GW (G0W0 from LDA) run on cubic K3Sb (Fm-3m), at 3 GPa finished: calculated band gap = 2.55 eV [experimental value: K3Sb (cubic, Fm-3m): band gap 1.4 eV (p-type photocathode)]
PET-OMat-S (machine-learned potential) run on β-PbLi (Pm-3m) finished: bulk modulus = 33 GPa
DFT (PBE) run on Y2GaN3 (I4/mmm) finished: hole effective mass (harmonic mean over directions) = 0.372 m_e
DFT (PBEsol) run on moissanite-6H (SiC), started as P63mc finished: ΔE (vs. P3m1 phase) = -0.16 meV atom⁻¹
DFT (PBE) run on Pd2SiGe (P21), -1% uniaxial strain along [010] finished: longest Pd–X distance (X = first-shell neighbor) = 3.181 Å, mean transverse strain ε_trans = 0.556 %
HSE06@PBE run on ZrO2 (P42/nmc), +1.2% biaxial strain in the (001) plane finished: calculated E_g^dir = 5.965 eV [experimental value: ZrO2 (tetragonal, P42/nmc): smallest direct gap 5.87 eV (film, nanostructure, 5 nm layers in Al2O3 nanolaminate, Al2O3 absorption subtracted, optical transmission and reflection)]
DFT (PBEsol) run on MnPt2CoB2 (Cm) finished: magnetic moment = 0.66 μB per atom
HSE06@PBE run on beta-Si3N4 (P63/m), started as P63/m finished: calculated band gap = 5.78 eV [experimental value: Si3N4 (amorphous): band gap 5.0 eV (approximate value)]
DFT (PBE) run on CoTe (P63/mmc), +1.5% biaxial strain in the (0001) plane, other dimensions held finished: average nearest-neighbor distance ⟨d_NN⟩ = 2.647 Å, min. Te–1NN distance = 2.647 Å, longest Te–X distance (X = first-shell neighbor) = 2.647 Å
DFT-LDA run on δ-WN (P-6m2), +1% biaxial strain in the (0001) plane finished: calculated band gap = 0.00 eV
PBEsol+U run on HfMnO3 (R3c), +1.5% biaxial strain in the (0001) plane finished: magnetic moment = 0.00 μB per atom
DFT (PBE) run on CSi3 (P3m1), -1.2% uniaxial strain along [0001] finished: cell volume per atom = 15.0 Å^3/atom